DFT results

We ran RPBE//rev-vdW-DF2 on Ni(PF3)4 on Ni/Si-terminated NiSi(111) with 5.2 preadsorbed Cl atoms/nm² (lateral cell area: 1.54 nm²) (remark: the same calculation in rev-vdW-DF2 missed its lab check on clean surfaces; the search may have missed a lower arrangement of the layer) and found that its adsorption energy (negative if bound) is 0.36 eV and its change in adsorption energy from the clean surface (positive if weaker) is 0.11 eV.
We ran DD-PBE0 on HSE06 geometries on Sn on Hf's site next to W on Hf's site in monoclinic HfO2 in P21/c (charge -2, spin 1, about C1 symmetry, nucleus: Hf with 7 O at 2.06 to 2.26 Å, 3.39 Å from the atom with the most spin) (remark: hardly checked against measurements for such a metal; the isotropic part lacks core polarization) and found that its isotropic ¹⁷⁷Hf hyperfine coupling a is 6.99 MHz and its axial ¹⁷⁷Hf hyperfine coupling b (A∥ = a + 2b) is -0.22 MHz.
We ran r2SCAN meta-GGA on an O atom (bonded to 1 In and 2 Ga; to 2 In and 2 Ga without the defect; 3.28 Å from the defect) at an O vacancy holding one H (charge +1; as H on metal; the missing O was bonded to 1 In, 1 Ga and 2 Zn; nearest metals Zn at 1.9 Å, Zn at 2.0 Å, Ga at 2.1 Å, In at 2.4 Å and In at 3.3 Å) in amorphous In-Ga-Zn-O (In:Ga:Zn = 2:3:1) (remark: such values missed their lab check; a learned potential made the glass) and found that its quadrupole coupling C_Q of ¹⁷O is -2.92 MHz and its field-gradient asymmetry η is 0.59.
When the reaction CH3CH(CH3)NCHCHNC(CH2)CH3* → CH3C(CH2)NCHCHNC(CH3)CH3* + H* on Al-terminated NiAl(100) is calculated with optB88-vdW//rev-vdW-DF2 (remark: not checked against measurements), the reaction energy (each species adsorbed separately) is -0.32 eV.
When an O atom (bonded to 1 In and 2 Ga at 1.83 to 2.23 Å) in amorphous In-Ga-Zn-O (In:Ga:Zn = 1:4:1) (melt-quench model no. 8, without defects) is calculated with r2SCAN with semicore states (remark: such values missed their lab check; a learned potential made the glass), the quadrupole coupling C_Q of ¹⁷O is 5.61 MHz.
We ran r2SCAN with a full core hole on an O atom (neighbours Ga at 1.84 Å (which has 5 O), Ga at 1.89 Å (5 O), Zn at 1.94 Å (5 O)) in non-crystalline Ga-Zn oxide of metal composition Ga:Zn = 2:1 (quenched, defect-free, sample ID 5, 1 eV broadening applied, energy calibrant: measured ZnO peak) (remark: such values missed their lab check; a learned potential made the glass) and found that its onset of the O K-edge absorption (where the cross-section reaches 0.25 Mb) is 532.59 eV, its centroid of the O K-edge absorption (over 528 to 548 eV) is 538.85 eV, its peak energy of the O K-edge absorption (1st of 3 peaks) is 534.6 eV, its peak energy of the O K-edge absorption (2nd of 3 peaks) is 538.2 eV and its peak energy of the O K-edge absorption (3rd of 3 peaks) is 543.2 eV.
When the aqueous conversion of [Cr(C6H4O2)2(H2O)2]⁻ (octahedral, quartet, ligand bound by 4 phenolic O) to [Cr(C6H4O2)(C6H5O2)(OH)(H2O)2]⁻ (octahedral, quartet, ligand bound by 3 phenolic O, protonated at phenolic O) (balanced by liquid water; ligand, in any protonation state: catecholate) is calculated with LC-ωPBE-D3(BJ)/SMD//B3LYP-D4 with no outer waters (remark: not checked against measurements), the standard Gibbs energy change at 25 °C is 34.4 kJ/mol.
When an In atom (with a share of the trapped electrons; neighbours O at 2.12, 2.15, 2.18, 2.22 and 2.61 Å; nearest metal Ga at 2.61 Å; 3.73 Å from the defect) at interstitial H (charge -1; as a hydroxyl; nearest metals Ga at 2.3 Å, In at 2.4 Å, Ga at 2.6 Å, In at 2.6 Å and In at 3.4 Å) in non-crystalline In-Ga oxide of metal composition In:Ga = 3:1 is calculated with LAK ΔSCF on r2SCAN geometries (remark: not checked against measurements; a learned potential made the glass; it may ionize in a larger cell; metals trap two of the electrons, and in HSE06 such forms are almost never as stable as charge +1; without the cell's charged background, about 0.2 eV higher per unit of positive charge), the core-level In 3d binding-energy shift (relative to its element's mean in the defect-free film) is -0.64 eV.
When a Si–vacancy defect pair (Si_B–Va_B) in boron nitride in No. 216 (charge -1, spin 1/2, about Cs symmetry, nucleus: Si with 4 N at 1.62 to 1.74 Å, part of the defect, 3.97 Å from the atom with the most spin) is calculated with DD-PBE0 on HSE06 geometries (remark: the isotropic part lacks core polarization), the isotropic ²⁹Si hyperfine coupling a is -1.13 MHz and the axial ²⁹Si hyperfine coupling b (A∥ = a + 2b) is -0.60 MHz.
We ran DD-PBE0 + transition-state theory with r2SCAN prefactors on H_i in low-density a-InGaZnO4 (ρ = 4.75 g/cm³) (168-atom model no. 4) (remark: a learned potential made the glass; the activation energy is too high, to judge by measurements) and found that its log10 of the defect's diffusivity in cm²/s (charge +1, at 100 °C) is -16.5, its log10 of the defect's diffusivity in cm²/s (charge +1, at 200 °C) is -13.3, its log10 of the defect's diffusivity in cm²/s (charge +1, at 300 °C) is -11.3 and its log10 of the defect's diffusivity in cm²/s (charge +1, at 400 °C) is -9.9.
When atomic S on the Ni-terminated δ-Ni2Si(100) surface (lattice setting b < a < c, 1.9 × 10¹⁴ S atoms/cm², preferred site) is calculated with RPBE on rescaled rev-vdW-DF2 geometries (remark: the same calculation in rev-vdW-DF2 missed its lab check on pure metals; the clean slab may be magnetic), the adsorption energy (S taken from gaseous H2S minus H2, negative if exothermic) is -1.06 eV.
We ran rev-vdW-DF2 on HBr* on Si-terminated tetragonal WSi2(112) with Br* preadsorbed at 6.4 nm⁻² (lateral cell area: 1.24 nm²) (remark: the surface itself rearranges; the layer has a lower arrangement that the search missed) and found that its Br-H bond length within the adsorbate is 1.45 Å.
We ran harmonic transition-state theory on RPBE//rev-vdW-DF2 on the surface reaction Si3H8* + F* ⟶ SiH3SiH2SiH2* + HF* on the Si/Ti-terminated Ti5Si3(0001) slab (remark: the program warned about an electronic state; a much lower path may exist; only an estimate, as no saddle converged) and found that its log10 of the forward rate constant in s⁻¹ (200 °C, per site at unit coverages) is -11.4, its log10 of the forward rate constant in s⁻¹ (300 °C, per site at unit coverages) is -7.2 and its log10 of the forward rate constant in s⁻¹ (400 °C, per site at unit coverages) is -4.1.
We ran RPBE//r2SCAN+rVV10 on the reaction O-H* + AlMe2(OiPr) → O-AlMe(OiPr)* + CH4 (first ligand exchange) on hydroxylated wurtzite ZnO(0001), with 5.6 bridging OH per nm² (1.08 nm² cell) (remark: not checked against measurements; the polar slab has an unscreened field) and found that its adsorption energy before reaction (negative if bound) is -1.20 eV, its reaction energy (from the separated reactants to the separated products) is -2.14 eV, its reaction energy (from the separated reactants to the separated products, at the best site found) is -2.53 eV, its reaction energy (from the separated reactants to the adsorbed products, before desorption) is -1.98 eV and its desorption energy of the gaseous product is -0.15 eV.
We ran PBEsol on r2SCAN geometries on Mn migration by the interstitial mechanism in NbC in Fm-3m and found that its magnetic moment of Mn (in the lowest state) is 0 μB.
When interstitial N in HfB2 in P6/mmm (most stable site, N next to 2 B) is calculated with r2SCAN meta-GGA, the Bader charge of N is -2.30 e and the Bader volume of N is 9.6 Å³.
When the band of the symmetric C-H stretch of CH3 bonded to C (mixed with the antisymmetric C-H stretch of CH3 bonded to O; 2 modes per cell) at the reacting site after the step Si-H* + Hf(MeCp)2Me(OMe) → Si-Hf(MeCp)2(OMe)* + CH4 on H–Si(100)(2×1) with one Si–H bond per dimer atom (A_cell = 1.2 nm²) is calculated with rev-vdW-DF2 (remark: the product may have lower forms), the mean length of the stretching bonds is 1.103 Å.
We ran PBE0-D3(BJ)//ωB97X-D3(BJ) on the PtClF5···BCl2F product complex formed by gas-phase ligand exchange between PtF6 and BCl3 (S = 1) (remark: not checked against measurements; strong spin-orbit coupling is left out) and found that its enthalpy at 298 K relative to the separated reactants is -224.4 kJ/mol.
When gaseous TiEt4 (name: tetraethyltitanium) is calculated with ωB97M-V//ωB97X-D3(BJ), the C 2p share of the orbital emptied by vertical ionization is 59 %, the Ti 3d share of the orbital emptied by vertical ionization is 26 %, the H 1s share of the orbital emptied by vertical ionization is 10 % and the root-mean-square radius of the orbital emptied by vertical ionization is 1.6 Å.
We ran HSE06 hybrid DFT on Ge on Al's site next to a vacancy of N in wurtzite AlN in P63mc (charge -1, spin 1/2, about Cs symmetry) (remark: this charge is never the stable one) and found that its net spin on all the Al atoms is 0.60 electrons, its net spin on all the Ge atoms is 0.10 electrons and its net spin on all the N atoms is 0.30 electrons.
We ran HSE06 on r2SCAN geometries on interstitial C at the C core of the 90° Shockley partial in SiC in F-43m (Burgers vector 1/6⟨112⟩, line along ⟨110⟩, glide plane (111), core structure: glide set, with the double-period reconstruction, one defect per 12.3 Å of line) (remark: the same calculation in r2SCAN missed its lab check in Si) and found that its binding energy to the dislocation (positive if they attract, Fermi level 0.55 eV above the valence band) is 4.29 eV and its binding energy to the dislocation (positive if they attract, Fermi level 2.23 eV above the valence band) is 5.82 eV.
We ran LAK on r2SCAN geometries on an O atom (bonded to 1 Ga and 2 Zn; 2.65 Å from the defect) at an O vacancy holding two H (charge 0; as two H on metals; the missing O was bonded to 2 In and 2 Zn; nearest metals In at 2.0 Å, Zn at 2.1 Å, Zn at 2.2 Å, In at 2.9 Å and Ga at 3.1 Å) in amorphous In-Ga-Zn-O (In:Ga:Zn = 1:1:4) (remark: such values missed their lab check; a learned potential made the glass) and found that its quadrupole coupling C_Q of ¹⁷O is 4.42 MHz.
When elemental ruthenium in No. 225 (pulled along [100] under a steady isostatic pressure of 4 GPa, otherwise free to deform, stress and strain zeroed after pressurization) is calculated with r2SCAN meta-GGA, the strain enthalpy (at 1% tensile strain) is 1.4 meV/atom, the strain enthalpy (at 2.5% tensile strain) is 8.7 meV/atom and the strain enthalpy (at 5% tensile strain) is 34.5 meV/atom.
When the gas-phase dissociative ionization e⁻ + BMe2(acac) → BMe2 + acac⁺ (rearranged) + 2 e⁻ (acac: acetylacetonato) is calculated with r2SCAN-D4//ωB97X-D3(BJ) (remark: not checked against measurements), the thermochemical threshold energy at 0 K is 13.80 eV.